{"compound": "K2MgCl2I2", "space_group": "I4/mmm", "system": "S substituting for Cl, 1 in 10", "method": "r²SCAN+rVV10", "net magnetic moment of the simulation cell (spin only) [μB]": 1, "largest single-site spin moment (m_max) [μB]": 0.580}
{"compound": "InAsO₄", "space_group": "Cmcm, orthorhombic", "system": "Pb atom occupying an In lattice site (PbIn), 1 in 8", "method": "DFT (PBEsol)", "net magnetic moment of the simulation cell (spin only) [μB]": 0.926, "largest single-site spin moment (m_max) [μB]": 0.170}